Simulation summary

Compound & System & Method & Remark & Result \\
\hline
(2×2)-O_hcp/Ru(0001) at θ_O = 0.25 & C atom (bonded to 3 C and Hf; one of 2 alike) of intact adsorbed Hf(MeCp)2Me(OMe), areal coverage of 0.57 per square nanometer & r2SCAN ΔSCF on r2SCAN+rVV10 geometries & its lab check passed, but had no case like this; at best metastable, as a reacted form is lower & binding energy of the C 1s photoemission line (zero at the Fermi level, calibrated using one measured line) 284.67 eV \\
W(110)-(2×1) with 0.5 ML of O in threefold hollow sites & C atom (in C6H14N; bonded to H, N and 2 C; C-N 1.50 Å, C-C 1.53 to 1.54 Å) of the adsorbed product of the step SiH3(NiPr2) → SiH3* + NiPr2*, areal coverage of 0.88 per square nanometer & PBEsol ΔSCF on r2SCAN+rVV10 geometries & its lab check passed, but had no case like this; the product may have lower forms & binding energy of the C 1s photoemission line (zero at the Fermi level, calibrated using one measured line) 285.22 eV \\
fluorinated monoclinic HfO$_2$($\bar{1}$11) with a surface F density of 18.3 × 10¹⁴ cm⁻² & C atom (in CH4, which has no bond to the surface; bonded to 4 H) of reacted AlHMe2 (split into CH3Al (on F) and CH4 (with no bond to the surface)), areal coverage of 0.76 per square nanometer & PBEsol ΔSCF on r2SCAN+rVV10 geometries & its lab check passed, but had no case like this; the surface is metastable, as it has a lower form; other products may be lower & C 1s core-level binding energy (CLBE, from the surface's pre-adsorption vacuum level, aligned to one measured peak) 290.65 eV \\
clean (111) surface of iridium & C atom (bonded to H and 2 C, and to Ir of the surface; C-C 1.48 to 1.51 Å, C-surface Ir 2.10 Å; one of 3 alike) of intact adsorbed RuCp2, areal coverage of 0.98 per square nanometer & r2SCAN ΔSCF on r2SCAN+rVV10 geometries & its lab check passed, but had no case like this; partly dissociated, with a bond stretched by over 18%; at best metastable, as a reacted form is lower & binding energy of the C 1s photoemission line (zero at the Fermi level, calibrated using one measured line) 283.64 eV \\
InP(110) (clean surface) & C atom (bonded to 3 H and Si; one of 6 alike) of intact adsorbed SiMe3(NHSiMe3), areal coverage of 0.68 per square nanometer & PBEsol ΔSCF on r2SCAN+rVV10 geometries & its lab check passed, but had no case like this & C 1s core-level binding energy (CLBE, from the surface's pre-adsorption vacuum level, aligned to one measured peak) 289.62 eV \\
hydroxylated α-cristobalite SiO$_2$(101) (single silanols, 4.9 OH/nm²) & C atom (in C6H18SbSi2Zn; bonded to 3 H and Si; one of 6 alike) of the adsorbed product of the step O-ZnCl* + Sb(SiMe3)3 → O-Zn(Sb(SiMe3)2)* + SiMe3Cl (earlier: ZnCl2 binds at O-H and loses Cl as HCl), areal coverage of 0.61 per square nanometer & HSE06 ΔSCF on r2SCAN+rVV10 geometries & its lab check passed, but had no case like this; the product may have lower forms; less sure, as electrons probably drifted into a level that the hole pulls down & C 1s core-level binding energy (CLBE, from the surface's pre-adsorption vacuum level, aligned to one measured peak) 289.62 eV \\
hydroxylated (001) surface of anatase TiO$_2$ with 4.7 terminal OH groups per nm² & C atom (in C3H6O; bonded to O and 2 C, and to O of the surface) of reacted acetone (turned into C3H7O2 (with OH from the slab, on Ti)), areal coverage of 0.78 per square nanometer & PBEsol ΔSCF on r2SCAN+rVV10 geometries & the real surface's full reconstruction is left out; other products may be lower & C 1s core-level binding energy (CLBE, from the surface's pre-adsorption vacuum level, aligned to one measured peak) 293.47 eV \\
(001)-oriented monoclinic ZrO$_2$ after surface hydroxylation (7.5 × 10¹⁴ OH/cm² in bridging sites) & C atom (in C9H17N2Zr; bonded to 3 H and N; C-N 1.45 Å; one of 2 alike) of the adsorbed product of the step O-H* + ZrCp(NMe2)3 → O-Zr(C5H5)(NMe2)2* + HNMe2, areal coverage of 0.93 per square nanometer & PBEsol ΔSCF on r2SCAN+rVV10 geometries & its lab check passed, but had no case like this; the product may have lower forms & C 1s core-level binding energy (CLBE, from the surface's pre-adsorption vacuum level, aligned to one measured peak) 289.75 eV \\
hydroxylated α-Al2O3(0001), with 15.3 bridging OH per nm² & C atom (in a molecule with no bond to the surface; bonded to H and 2 C; one of 3 alike) of intact adsorbed Ir(acac)3, coverage 0.73 per nm² & PBEsol ΔSCF on r2SCAN+rVV10 geometries & its lab check passed, but had no case like this & C 1s core-level binding energy (CLBE, from the surface's pre-adsorption vacuum level, aligned to one measured peak) 288.76 eV \\
bare Mo(110) & C atom (bonded to 3 H and C; one of 4 alike) of intact adsorbed SiH2(NEt2)2, coverage 0.65 per nm² & r2SCAN ΔSCF on r2SCAN+rVV10 geometries & its lab check passed, but had no case like this; at best metastable, as a reacted form is lower & binding energy of the C 1s photoemission line (zero at the Fermi level, calibrated using one measured line) 284.76 eV \\
bare Al(111) & C atom (bonded to 2 F, and to 2 Al of the surface) of intact adsorbed CF2, coverage 0.91 per nm² & r2SCAN ΔSCF on r2SCAN+rVV10 geometries & its lab check passed, but had no case like this; at best metastable, as a reacted form is lower & binding energy of the C 1s photoemission line (zero at the Fermi level, calibrated using one measured line) 286.02 eV \\
clean (100) surface of copper & C atom (bonded to 2 H, C and S) of intact adsorbed EtSH, areal coverage of 0.99 per square nanometer & PBEsol ΔSCF on r2SCAN+rVV10 geometries & its lab check passed, but had no case like this & binding energy of the C 1s photoemission line (zero at the Fermi level, calibrated using one measured line) 285.47 eV \\